Computed values

Crystal	Symmetry	System	Theory	Result
SnSi3O8	C2, #5	-3.6% equibiaxial strain in (001), other strain components zero	HSE06@PBE	calculated VBM–CBM gap 5.35 eV
AgCuPdSn	R3m	on the lattice of AgCuNiSn	AM05	density of states within about 0.2 eV of the Fermi energy 0.306 states/eV per atom
titanium yttrium scandium oxide (Ti2YScO6)	P3m1, #156	-	MACE-MPA-0 (machine-learned potential)	volume per atom 11.1 Å3/atom
tin antimonide (Sn3Sb4)	P63/m, #176	-	PET-MAD-S 1.6 (machine-learned potential)	enthalpy of formation 0.23 eV per atom
lanthanum yttrium indium oxide (LaYIn2O6)	P3m1, #156	under 3 GPa pressure	PBEsol	average electron effective mass 0.32 m0
magnesium vanadium oxide (MgVO3)	Cmcm, #63	-	MACE-MPA-0 (machine-learned potential)	bulk modulus K 102 GPa
indium gallium antimonide (In3GaSb4)	Cm, #8	-	MACE-MPA-0 (machine-learned potential)	θ_D^el 194.9 K
AuZn3 intermetallic	Pm-3m, #221	-	PBEsol	density of states within about 0.2 eV of the Fermi energy 0.246 states/eV per atom; G_H 24.30 GPa; VRH Young's modulus 68.23 GPa; C11 149.9 GPa; C12 102.7 GPa; C44 24.80 GPa